| Compound | Space group | Method | Formation energy [eV/atom] |
|---|---|---|---|
| silver indium aluminum selenide AgIn4AlSe8 | P-42m | r2SCAN meta-GGA | -0.7 |